Co2Al3 (space group C2/m); DFT-PBEsol; minimum distance between any two atoms: 2.372 Å
ordered Mg0.5Cd0.5ScV (space group Cmmm), (100) face, 3.8 Å thin film; DFT-PBEsol; work function Φ: 3.22 eV
ScSbSeTe2 (space group R3m); PBE+D3(BJ); mean atomic volume: 27.7 A^3/atom
LiMoN2 (space group Cm), Ru-for-Mo substitution (RuMo), doped with 25% ruthenium, biaxially strained by +2% in the ordered crystal's own (10-10) plane; AM05; electronic DOS in a window of about ±0.4 eV centered on the Fermi energy: 0.219 states/eV per atom
SnZnSe2 (space group R3m); PBEsol+D3; lowest q = 0 optical phonon frequency ν_opt (minus sign if imaginary): 35.92 1/cm
Pt2NiCd (space group C2/m), (010) face, 6.9 Å thin film; DFT (LDA); electronic DOS in a window of about ±0.2 eV centered on the Fermi energy: 1.322 states/eV per atom
TiGe2O6 (space group C2); MACE-MPA-0 (machine-learned potential) (remark: doubtful: the cell and its end members may not have kept one structure); alloy formation enthalpy from the P3221 parent compounds TiO2 and GeO2: -8.201 meV atom⁻¹
ordered GaP0.25As0.5Sb0.25 (space group P3m1); DFT-PBE; calculated gap between the highest occupied and lowest unoccupied levels: 0.000 eV
Al4N3As (space group Amm2); DFT-PBE; mean atomic volume: 13.3 A^3/atom
BP (space group P-6m2), freestanding sheet, 2 ML; DFT (LDA); calculated electronic band gap: 0.69 eV; vs observed: bulk BP (F-43m): band gap = 2.0 eV (298 K)
TaIrSi2 (space group Pmn2_1), (100) face, 4.1 Å thin film; DFT-PBE; mean nearest-neighbour distance: 2.478 Å; slab thickness between the outermost nuclei: 2.608 Å; minimum distance between any two atoms: 2.416 Å
Ni2AuIn3 (space group Cmmm); DFT-PBE (remark: doubtful: the average over energy may be far from the value at the Fermi level itself, and can even change the other way); electronic DOS in a window of about ±0.4 eV centered on the Fermi energy: 0.481 states/eV per atom
scheelite-type NaO4I, (001) face, 8.8 Å thin film; PBE0@PBE; VBM depth below vacuum: 9.97 eV
NiZnAl2 (space group P2_1/m); DFT-PBE; lowest q = 0 optical phonon frequency ν_opt (minus sign if imaginary): 82.68 1/cm
Ga4AsBi3 (space group Amm2); revPBE; electronic DOS in a window of about ±0.4 eV centered on the Fermi energy: 0.142 states/eV per atom
bcc Fe (space group Im-3m), (110) surface, 10.0 Å film; optB88-vdW (remark: doubtful: it includes the strain energy of another functional's geometry); surface energy: 2.83 J/m^2; vs observed: Fe (Im-3m): mean surface energy = 1.95 J/m² (in ultra high vacuum or helium)
TiMo3N4 (space group P-6m2); RPBE; electronic DOS in a window of about ±0.4 eV centered on the Fermi energy: 0.442 states/eV per atom
Pt3S2Se4 (space group Cm), (010) surface, 3.7 Å film; DFT-PBE; VBM depth below vacuum: 4.62 eV
Ni3Zn2O8 (space group P6_3mc), P-for-O substitution (PO) (next to 3 Ni), site fraction 1/16; LAK (remark: doubtful: the moment doesn't fit the electron count, so bands are partly filled on this k-mesh); calculated width of the largest electronic gap close to EF: 0.286 eV; calculated gap between the highest occupied and lowest unoccupied levels: 0.000 eV
zinc-blende CdTe (space group F-43m), (110) face, 9.4 Å thin film; DFT-PBE; calculated electronic band gap: 1.39 eV; vs observed: bulk CdTe (zinc blende, F-43m): band gap = 1.5 eV
ordered CdSe0.5Te0.5 (space group R3m), neutral Cd vacancy (VCd) (next to 1 Se and 3 Te), 28-atom supercell, elemental reference states; DFT-PBEsol (remark: doubtful); E_f: 2.32 eV
Ge4Si (space group P-1), neutral Si-on-Ge antisite (site 4 of 4), 30-atom cell, Ge-rich; LAK (remark: doubtful: it includes the strain energy of another functional's geometry); E_f: -0.04 eV
MgHf2N3I (space group P4/mmm), Zn-for-Mg substitution (ZnMg), site fraction 1/4; DFT-PBEsol (remark: doubtful); electronic DOS in a window of about ±0.4 eV centered on the Fermi energy: 0.211 states/eV per atom
VW3Ge2Si6 (space group C2/m), (100) face, 11.8 Å thin film; DFT-PBE (remark: doubtful: it includes the strain energy of another functional's geometry); surface energy: 2.06 J/m^2